Crystal & Space group & Theory & Density of electronic states at εF [per eV per atom] \\
\hline
SnZn3Pd4Sr2 & P-4m2, #115 & DFT (r2SCAN) & 0.40 \\
Nb2BN & Cmcm, #63 & DFT (r2SCAN) & 0.26 \\
AlCo2Mg3La2 & Cm, #8 & DFT (r2SCAN) & 0.63 \\
BaCo10As6 & Pnma & DFT (r2SCAN) & 0.46 \\
ZnRhMg2Ba & P4/mmm, #123 & DFT (r2SCAN) & 0.56 \\
BiAu4Y & P6/mmm, #191 & DFT (r2SCAN) & 0.39 \\
CuIn3 & Pnma & DFT (r2SCAN) & 0.36 \\
Ru2LiB2 & P4/mbm, #127 & DFT (r2SCAN) & 0.41 \\
Mg5TaPt6 & Cmmm & DFT (r2SCAN) & 0.32 \\
ordered PdIn0.75Al0.25 & R3, #146 & DFT (r2SCAN) & 0.31 \\
Ni2CoSc8 & C2/m, #12 & DFT (r2SCAN) & 0.81 \\
Ba2CuPtO6 & P-3m1 & r2SCAN+U & 0.44 \\
PaCe2O6 & Immm, #71 & DFT (r2SCAN) & 0.52 \\
Nb4TaBa3O15 & P4/mbm, #127 & DFT (r2SCAN) & 0.083 \\
Ru2Ca2BP2 & C2/m, #12 & DFT (r2SCAN) & 0.29 \\
CuCoHf4As2 & Pm, #6 & DFT (r2SCAN) & 0.52 \\
BiAg2GeTe4 & I-42m, #121 & r2SCAN+rVV10 & 0.30 \\
RhFeMg & P4/nmm, #129 & DFT (r2SCAN) & 0.32 \\
Ba2IrO4 & I4/mmm & DFT (r2SCAN) & 0.38 \\
In9Sc2Y & P4/mmm, #123 & DFT (r2SCAN) & 0.48 \\
Al4Eu & I4/mmm, #139 & DFT (r2SCAN) & 0.31 \\
ZrTa4Nb5 & P4/mmm & DFT (r2SCAN) & 1.39 \\
Bi2La4PTe & P2/m, #10 & r2SCAN+rVV10 & 0.31 \\
InAg2Mg5 & I4/mcm, #140 & DFT (r2SCAN) & 0.26 \\
Zn2AgLa5 & Ibam, #72 & DFT (r2SCAN) & 0.99 \\
MgYLa & Cmcm, #63 & DFT (r2SCAN) & 0.92 \\
AgY6S5 & C2/m, #12 & DFT (r2SCAN) & 0.39 \\
Al3Au3Sr & P2_1/m, #11 & DFT (r2SCAN) & 0.36 \\
Al3GaIn4Ba2 & P-4m2, #115 & DFT (r2SCAN) & 0.25 \\
CuCsSbSe3 & P2_1/m, #11 & r2SCAN+rVV10 & 0.57 \\
Pt2PdRuLa6 & R3, #146 & DFT (r2SCAN) & 0.78 \\
ReTlOBr4 & C2/m, #12 & r2SCAN+rVV10 & 0.071 \\